CsRbS (space group No. 166); PET-OMAD-S (machine-learned potential) (remark: without LO-TO splitting); ω_max(Γ): 163 cm-1
CsRhF6 (space group R-3); SevenNet-0 (machine-learned potential) (remark: without LO-TO splitting); ω_max(Γ): 584 cm-1
BaCaAuSb (space group No. 216); PET-OMAD-S (machine-learned potential) (remark: without LO-TO splitting); ω_max(Γ): 132 cm-1
Bi3AsS3Te3 (space group Pm); rVV10 (remark: without LO-TO splitting); ω_max(Γ): 218 cm-1
HfTiMnRu (space group No. 99); DFT (PBEsol) (remark: without LO-TO splitting); ω_max(Γ): 306 cm-1
CaIn2TiO6 (space group No. 146), under an applied pressure of 6 GPa; DFT (r2SCAN) (remark: without LO-TO splitting); ω_max(Γ): 672 cm-1
CsPbTlCl6 (space group No. 149), (11-20) biaxial strain, ε = -1%; DFT (r2SCAN) (remark: without LO-TO splitting); ω_max(Γ): 241 cm-1
WMo2Se2Te4 (space group P-6m2); r²SCAN+rVV10 (remark: without LO-TO splitting); ω_max(Γ): 297 cm-1
Na2BaSrAs2 (space group No. 115); N12 (remark: without LO-TO splitting); ω_max(Γ): 167 cm-1
BaMgPH (space group No. 186), (0001) biaxial strain, ε = -1%; DFT (r2SCAN) (remark: without LO-TO splitting); ω_max(Γ): 1193 cm-1
Ru2Si3 (space group P63/mmc); hybrid DFT (HSE06) (remark: without LO-TO splitting); ω_max(Γ): 401 cm-1
Mg4RhAg (space group No. 123); DFT (PBEsol) (remark: without LO-TO splitting); ω_max(Γ): 337 cm-1
Rb2MgCdF6 (space group No. 225), (001) biaxial strain, ε = +0.75%; DFT (r2SCAN) (remark: without LO-TO splitting); ω_max(Γ): 489 cm-1
Zr6ZnAg (space group No. 200); DFT (PBEsol) (remark: without LO-TO splitting); ω_max(Γ): 229 cm-1
SrYZn (space group No. 139); PET-OMAD-S (machine-learned potential) (remark: without LO-TO splitting); ω_max(Γ): 156 cm-1
Cs2PbCl2At2 (space group No. 139), under an applied pressure of 3 GPa; DFT (PBEsol) (remark: without LO-TO splitting); ω_max(Γ): 203 cm-1
KAlSe2 (space group No. 140); DFT (r2SCAN) (remark: without LO-TO splitting); ω_max(Γ): 410 cm-1
Ag2In2Se3S (space group Pm), +2% uniaxial strain along [010], other dimensions held; DFT (PBEsol) (remark: without LO-TO splitting); ω_max(Γ): 325 cm-1
Au2CdSnS3Te (space group No. 8); DFT (PBEsol) (remark: without LO-TO splitting); ω_max(Γ): 328 cm-1
AuSnSb (space group No. 156), under an applied pressure of 6 GPa; DFT (PBEsol) (remark: without LO-TO splitting); ω_max(Γ): 142 cm-1
Ta4Ti2C3 (space group No. 157); DFT (PBEsol) (remark: without LO-TO splitting); ω_max(Γ): 693 cm-1
NS (space group No. 14); PBEsol+D4 (remark: without LO-TO splitting); ω_max(Γ): 939 cm-1
MgZn3S2Te2 (space group No. 160); PET-OMat-S (machine-learned potential) (remark: without LO-TO splitting); ω_max(Γ): 325 cm-1
CaInGa2 (space group No. 63); SevenNet-0 (machine-learned potential) (remark: without LO-TO splitting); ω_max(Γ): 169 cm-1